Cu2SnCl6, neutral Cu vacancy in a sheet, cell size N_atoms = 36
functional: vdW-DF2
total spin magnetic moment of the cell: 1 μB
highest spin moment of any atom: 0.193 μB

stannite Cu2HgGeS4 (I-42m), As substituting for Hg, 1 in 4
functional: HSE06
remark: doubtful
total spin magnetic moment of the cell: 0.259 μB
highest spin moment of any atom: 0.076 μB

InGaZnO4 (R3m), Au on the Zn site, 1 in every 4 substituted
functional: PBEsol
total spin magnetic moment of the cell: 0.969 μB
highest spin moment of any atom: 0.420 μB

wurtzite-derived Zn3MoN4, O on the N site (site 2 of 3), 1 in every 16 substituted
functional: PBEsol+SOC
total spin magnetic moment of the cell: 0.922 μB
highest spin moment of any atom: 0.468 μB
magnitude of the largest atomic orbital magnetic moment: 0.036 μB